aqueous Si-O scission with HF2⁻ as the etching species (Si(OH)F2-OSiH3 cluster for SiO2), 6 additional explicit water molecules, 1 M etchant, associative mechanism by ωB97M-V/SMD//B3LYP-D4 (remark: this method missed its lab check) → Gibbs energy of the fourth transition state relative to the separated reactants (Si-O breaks, 25 °C) 4.6 kJ/mol, Gibbs energy of the product complex relative to the separated reactants (25 °C) -15.5 kJ/mol
the aqueous cleavage of the Si-N bond of Si(NH2)2F-N(SiH3)2 (a cluster model of silicon nitride) by acid hydrolysis with H3O⁺, 3 further explicit waters, etchant at 1 mol/L, associative path by ωB97M-V/C-PCM//B3LYP-D4 (remark: this method missed its lab check) → Gibbs energy of the fourth transition state relative to the separated reactants (Si-O forms, 25 °C) -44.6 kJ/mol, Gibbs energy of the fourth intermediate relative to the separated reactants (adduct, 25 °C) -56.7 kJ/mol, Gibbs energy of the fifth transition state relative to the separated reactants (3 H transfers, 25 °C) -3.9 kJ/mol, Gibbs energy of the fifth intermediate relative to the separated reactants (adduct, 25 °C) -68.0 kJ/mol, Gibbs energy of the sixth transition state relative to the separated reactants (Si-N breaks, 25 °C) -52.4 kJ/mol, Gibbs energy of the product complex relative to the separated reactants (25 °C) -96.9 kJ/mol
aqueous Si-O scission with HF2⁻ as the etching species (SiF3-OSi(OH)3 cluster for SiO2), 3 additional explicit water molecules, 1 M etchant, associative mechanism by LC-ωPBE-D3(BJ)/SMD//B3LYP-D4 (remark: this method missed its lab check) → Gibbs energy of the fourth transition state relative to the separated reactants (Si-O breaks, 25 °C) -15.9 kJ/mol, Gibbs energy of the product complex relative to the separated reactants (25 °C) -45.7 kJ/mol
Si–N bond cleavage by F⁻ in the silicon nitride cluster model Si(NH2)(OH)2-NH2 in aqueous solution, 3 additional explicit water molecules, 1 M etchant, associative mechanism by ωB97M-V/SMD//B3LYP-D4 (remark: this method missed its lab check) → Gibbs energy of the fourth transition state relative to the separated reactants (Si-N breaks, 25 °C) 28.4 kJ/mol, Gibbs energy of the product complex relative to the separated reactants (25 °C) -13.3 kJ/mol
aqueous cleavage of the Si-Si bond of SiH3-SiH3 (a cluster model of silicon) by water (helped by ethylenediamine), 3 additional explicit water molecules, 1 M etchant, associative mechanism by ωB97M-V/C-PCM//B3LYP-D4 (remark: this method missed its lab check) → Gibbs energy of the fourth transition state relative to the separated reactants (2 H transfers, 25 °C) 68.5 kJ/mol, Gibbs energy of the product complex relative to the separated reactants (25 °C) -55.5 kJ/mol
the aqueous oxidation of the Ga-P bond of GaCl2(H2O)-PH2 (a cluster model of GaP) by H2O2, 3 further explicit waters, etchant at 1 mol/L, multistep oxidation by PBE0-D3(BJ)/SMD//B3LYP-D4 (remark: this method missed its lab check; includes the metal's uptake of water; the metal may hold too few waters) → Gibbs energy of the fourth transition state relative to the separated reactants (Ga-P breaks, 25 °C) -296.4 kJ/mol, Gibbs energy of the product complex relative to the separated reactants (25 °C) -333.5 kJ/mol
the aqueous oxidation of the Si-Si bond of Si(SiH3)2F-SiH3 (a cluster model of silicon) by HO2⁻, 3 further explicit waters, etchant at 1 mol/L, multistep oxidation by r2SCAN-D4/SMD//B3LYP-D4 (remark: this method missed its lab check) → Gibbs energy of the fourth transition state relative to the separated reactants (Si-O forms, Si-Si breaks, O-O breaks and H transfer, 25 °C) -33.7 kJ/mol, Gibbs energy of the product complex relative to the separated reactants (25 °C) -522.1 kJ/mol
Si–N bond scission by NH4⁺/HF2⁻ in water for the SiF3-NHSiH3 cluster model of silicon nitride, 1 M pre-complexed etchant, +3 explicit H2O, associative route by LC-ωPBE-D3(BJ)/SMD//B3LYP-D4 (remark: this method missed its lab check; no saddle was found, so a constrained structure stands in for it) → Gibbs energy of the fourth transition state relative to the separated reactants (Si-N breaks, 25 °C) -41.2 kJ/mol